{"compound": "Nb₃SbSnZr₃", "space_group": "R3, rhombohedral", "method": "DFT-PBEsol", "density of states N(E) averaged over approximately EF ± 0.2 eV [states/eV per atom]": 1.365}
{"compound": "InAlN2", "space_group": "P-6m2", "system": "on the lattice of GaAlN2", "method": "PET-OMat-S (machine-learned potential)", "wavenumber of the lowest-lying optical phonon at the Brillouin zone centre (negative if imaginary) [cm-1]": -383.1}
{"compound": "Mn₄O₈TiV", "space_group": "P1, triclinic", "method": "PBE+U", "lattice parameter a [angstrom]": 5.507, "lattice parameter b [angstrom]": 6.311, "lattice parameter c [angstrom]": 10.32}
{"compound": "AlSb", "space_group": "R-3m", "system": "at 8 GPa", "method": "DFT-PBEsol", "density of states N(E) averaged over approximately EF ± 0.2 eV [states/eV per atom]": 0.486, "average Fermi velocity [10⁵ m/s]": 14.69}
{"compound": "GePdPt₃Si₃", "space_group": "Pm, monoclinic", "method": "PET-OMAD-S (machine-learned potential)", "remark": "without LO-TO splitting", "highest phonon wavenumber at q = 0 (without LO–TO splitting) [cm-1]": 386}
{"compound": "B₂CoMn", "space_group": "P2₁/m, monoclinic", "method": "DFT-PBEsol", "density [g/cm3]": 7.156, "mean nearest-neighbour (NN) spacing [angstrom]": 1.954, "lattice parameter a [angstrom]": 3.976, "lattice parameter b [angstrom]": 3.011, "lattice parameter c [angstrom]": 5.252, "conventional-cell β [degrees]": 90.61}
{"compound": "O₉TeW₂", "space_group": "Cmmm, orthorhombic", "system": "[001]–[010] shear strain: +3%", "method": "DFT-PBE", "mean nearest-neighbour (NN) spacing [angstrom]": 1.917, "shortest W–neighbor distance in the first coordination shell [angstrom]": 1.915, "longest W–neighbour distance in the first coordination sphere [angstrom]": 1.920}
{"compound": "Ga₂MnO₆Si", "space_group": "P6̄m2, hexagonal", "system": "at 6 gigapascals", "method": "DFT-PBEsol", "calculated E_gap [eV]": 0.00}
{"compound": "Ge₂Lu", "space_group": "Cmmm, orthorhombic", "system": "-2% (100) biaxial strain", "method": "SevenNet-l3i5 (machine-learned potential)", "remark": "doubtful: it relaxed to a cell whose proportions differ from the given one's by over 8%", "mean atomic volume [A^3/atom]": 19.9}
{"compound": "AlBInN₃", "space_group": "P3m1, trigonal", "method": "DFT (LDA)", "ΔEf [eV atom⁻¹]": -0.68}
{"compound": "Bi3Te2Se", "space_group": "P3m1", "system": "-4.5% uniaxial strain along [1-100]", "method": "PBE+D3(BJ)", "lattice parameter a [angstrom]": 4.220, "lattice parameter c [angstrom]": 23.79, "density [g/cm3]": 8.462, "mean nearest-neighbour (NN) spacing [angstrom]": 3.020, "shortest Se–neighbor distance in the first coordination shell [angstrom]": 2.884, "longest Se–neighbour distance in the first coordination sphere [angstrom]": 3.096}
{"compound": "W3ReS2Se6", "space_group": "Pm", "method": "PBE+D3(BJ)", "mean atomic volume [A^3/atom]": 19.2}